180° ferroelectric domain wall lying in the (31-40) plane of wurtzite CuI, an IDB* with a kink every 3½ cells, whose step moves those kinks by r2SCAN+rVV10 → mean bond length of Cu (inside a domain) 2.589 Å, mean bond length of Cu (at the wall) 2.612 Å, mean bond length of Cu (at the moving wall's transition state) 2.607 Å